{"formula": "BN", "sg": "F-43m", "case": "Gd on B's site", "xc": "r2SCAN", "remark": "this charge state isn't settled", "net atomic charge of Gd from Bader analysis, defect charge state +2 [e]": 1.86}
{"formula": "MgZn3Se4", "sg": "P-43m", "case": "Gd on Mg's site, an ordered alloy", "xc": "r2SCAN", "net atomic charge of Gd from Bader analysis, defect charge state +1 [e]": 1.85}